Crystal & Symmetry & Case & Theory & Remark & Result \\
\hline
Ta2VCr & P4/mmm & - & RPA@r2SCAN & doubtful: it includes the strain energy of another functional's geometry & energy of mixing from V3Cr and Ta3Cr in the P4/mmm structure 7.340 meV/atom \\
Fe2Co & P-3m1 & (11-20) surface, 7.9 Å film & HSE06 hybrid DFT & - & density of states within about 0.2 eV of the Fermi level 0.278 states/eV per atom; spin polarisation near the Fermi level -18.52 %; largest spin moment on one atom 3.266 μB \\